monoclinic (P21/c) HfO2 with Sc on 3.12% of the cation sites and P on 3.12% of the cation sites, stress-free, one quasi-random Hf30ScPO64 cell
functional: r²SCAN+rVV10
effective coordination number (ECN) of Sc: 6.4
mean Sc bond length: 2.146 Å
effective coordination number (ECN) of Hf: 6.5
mean Hf bond length: 2.118 Å
effective coordination number (ECN) of P: 4.0
mean P bond length: 1.556 Å